First-principles data

Calculations on a silicon-on-arsenic substitution (site 2 of 4) in rhombohedral InGa₂Al₃As₆ (space group R3, No. 146) (1 of 24 replaced) with DFT-LDA yield a ΔE_sub of 1.88 eV.

With HSE06+D3(BJ), we obtain for a lead-on-tantalum substitution in 2H-TaS₂ (1 of 8 replaced) (remark: doubtful: it includes the strain energy of another functional's geometry) a ΔE_sub of 5.56 eV.

Calculations on a chlorine-on-bromine substitution (site 3 of 4) in rhombohedral Sc₇CBr₁₂ (space group R3, No. 146) (1 of 24 replaced) with HSE06 hybrid DFT (remark: doubtful: the cells may differ in a second way, such as a distortion that only some of them made, so their differences needn't come from the stated change) yield a ΔE_sub of -0.50 eV.

Calculations on a scandium-on-yttrium substitution in cubic Ba₂YMoO₆ (space group Fm-3m, No. 225) (1 of 4 replaced) with HSE06 hybrid DFT yield a ΔE_sub of -0.21 eV.